| Compound | Symmetry | Case | Functional | Remark | Result |
|---|---|---|---|---|---|
| cubic O₆Sn₂TiZr | Fm3̄m | - | PBE+U | - | harmonic mean of the directional hole effective masses 0.395 mₑ |
| tetragonal Al₅As₂P₃ | I4̄m2 | - | PBEsol+D3(BJ) | - | elastic stiffness coefficient c13 63.73 GPa; elastic stiffness coefficient c33 119.9 GPa; elastic stiffness coefficient c44 55.97 GPa; νH 0.279; estimated Vickers hardness (empirical correlation) 6.468 GPa; longitudinal sound speed in the polycrystalline material 6.872 km/s |
| GaAlP2 | P3m1 | - | rev-vdW-DF2 | - | harmonic mean of the directional hole effective masses 0.312 mₑ |
| cubic Cl₆CsHfRb | F4̄3m | - | GGA-PBE | - | formation energy from the elements -2.05 eV atom⁻¹ |
| half-Heusler YPdBi | F-43m | +3% uniaxial strain along [110] | BLYP | without LO-TO splitting | highest Γ-point phonon frequency 138 1/cm |
| InAlO3 | P63/mmc | on the lattice of InGaO3 | PW91 | without LO-TO splitting | highest Γ-point phonon frequency 689 1/cm |
| rhombohedral GaIn₃P₄ | R3m | +3% uniaxial strain along [0001], other dimensions held | DFT-LDA | doubtful: the gap is so narrow that the bands may be inverted | me* 0.04 mₑ |
| tetragonal LaNaO₆Zr₂ | P4/mmm | - | GGA-PBE | without LO-TO splitting | highest Γ-point phonon frequency 742 1/cm |
| hexagonal CRuZr | P6̄2m | +1.2% biaxial strain in the (11-20) plane | GGA-PBE | - | εzz (z normal to the (112̄0) plane) -0.890 % |
| monoclinic BGa₂N₄Sc | Cm | - | HSEsol | - | calculated band gap 3.29 eV |
| ReSSe | - | 2D sheet, on the lattice of WSSe | GGA-PBEsol | - | lowest zone-centre optic mode frequency (negative when imaginary) 155.5 1/cm |
| hexagonal Ba₂Ge₃Mn₅O₁₈ | P6̄ | - | PBE+U | - | largest atomic spin magnetic moment 3.250 Bohr magnetons |
| tetragonal BiMnO₆V | P4₂nm | - | PBE+U | - | magnetic moment per atom 0.43 μB per atom |
| tetragonal NSW₄ | I4̄m2 | - | GGA-PBEsol | - | formation energy from the elements 0.35 eV atom⁻¹ |
| orthorhombic SSe₃W₂ | Pmn2₁ | - | GFN1-xTB (tight binding) | - | mean atomic volume 18.4 Å^3/atom |
| LN-type O₃SnZn | - | -1% uniaxial strain along [11-20] | GGA-PBEsol | - | harmonic mean of the directional hole effective masses 2.067 mₑ; strain-induced change in total energy 0.828 meV/atom; σ_uniaxial (tensile > 0) -2.200 GPa |
| orthorhombic AsBGaSb | Immm | - | PET-OMAD-S (machine-learned potential) | without LO-TO splitting | highest Γ-point phonon frequency 281 1/cm |
| monoclinic MoPtSi₄Ti₂ | Pm | +3% biaxial strain in the (001) plane | GGA-PBEsol | - | mean atomic volume 14.6 Å^3/atom |
| trigonal Cd₂Cl₆Zn | P3̄m1 | - | HSE06@PBE | - | calculated lowest direct bandgap 4.907 eV |
| rhombohedral HfMoNa₂O₆ | R3 | - | GGA-PBEsol | doubtful | me* 0.59 mₑ |
| tetragonal Al₂AsP | P4̄m2 | - | PET-OMAD-S (machine-learned potential) | - | elastic stiffness coefficient c44 50.19 GPa; νH 0.284; estimated Vickers hardness (empirical correlation) 5.811 GPa; longitudinal sound speed in the polycrystalline material 6.444 km/s; transverse acoustic velocity vT in polycrystalline form 3.541 km/s; elastic-constant Debye temperature TD 421.8 K |
| wurtzite InN | P6₃mc | -1.5% biaxial strain in the (10-10) plane | GFN1-xTB (tight binding) | - | strain-induced change in total energy 3.136 meV/atom; half-trace of the in-plane stress tensor (compression negative) -1.946 GPa |
| monoclinic Al₄As₅Ga | Cm | - | GFN1-xTB (tight binding) | - | mean atomic volume 22.1 Å^3/atom |
| tetragonal O₆PbSnZr₂ | P4/mmm | - | GGA-PBEsol | doubtful | me* 0.25 mₑ |